Computed values

r2SCAN+rVV10//rev-vdW-DF2 gives the reaction Mo(N(CH3)2)4* → Mo(N(CH3)2)3* + N(CH3)2* on Si-terminated tetragonal MoSi2(112) precovered with 19.4 Mo per nm² (in-plane cell area 1.65 nm²) (remark: the same calculation in rev-vdW-DF2 missed its lab check on clean surfaces' barriers) an Ea from the adsorbed reactant of 0.31 eV and an energy of the activated complex relative to the reactant in the gas phase of -5.39 eV.
r²SCAN predicts that an O atom (bonded to 2 In and 1 Ga; to 1 In, 1 Ga and 1 Zn without the defect; 1.93 Å from the defect) at an O vacancy (charge +2; the missing O was bonded to 1 In and 2 Ga; nearest metals In at 1.8 Å, Ga at 2.2 Å, Ga at 2.5 Å, In at 3.2 Å and Ga at 3.5 Å) in a-InGaZnO (In:Ga:Zn = 1:4:1) (remark: such values missed their lab check; a learned potential made the glass; includes a lasting rearrangement of the glass) has a ¹⁷O quadrupole coupling C_Q (eQV_zz/h) of 6.95 MHz and a η (EFG) of 0.17.
r²SCAN predicts that an O atom (bonded to 3 In and 1 Ga; 3.56 Å from the defect) at interstitial H (charge +1; as a hydroxyl; nearest metals In at 2.6 Å, Ga at 2.6 Å, Ga at 2.7 Å, In at 2.9 Å and In at 2.9 Å) in non-crystalline In-Ga oxide of metal composition In:Ga = 3:1 (remark: not checked against measurements; a learned potential made the glass; without the cell's charged background, about 0.2 eV higher per unit of positive charge; with the core hole its sign may differ) has an initial-state contribution to the O 1s binding energy shift from the average over O atoms in the defect-free film of 1.06 eV and an initial-state ΔBE(O 1s) vs. the same atom without the defect of 0.11 eV.
LAK ΔSCF on r2SCAN geometries predicts that an O atom (neighbours Ga at 1.88 Å (which has 4 O), Ga at 2.02 Å (5 O), In at 2.28 Å (6 O), In at 2.49 Å (6 O)) in a-InGaZnO (In:Ga:Zn = 3:2:1) (pristine structure from quench run 3) (remark: not checked against measurements; a learned potential made the glass) has an O 1s core-level binding energy shift relative to the O average in the defect-free film of 0.07 eV.